Calculated properties

Compound, Space group, Theory, Lowest optical phonon frequency at Γ (imaginary shown as negative) [cm⁻¹], Average high-frequency dielectric constant, Zero-frequency electronic refractive index (directional average)
ScBiS3, R3c, r2SCAN meta-GGA, 49.85, 9.256, 3.042